DFT results

[DFT (r2SCAN)] In5Si (P2/m): average DOS within approximately ±0.4 eV of the Fermi level = 0.464 states/eV per atom, highest zone-center phonon frequency of the computed cell = 211.0 cm⁻¹
[BLYP] FeBi2 (Pnnm): magnetic moment = 0.5 μB/atom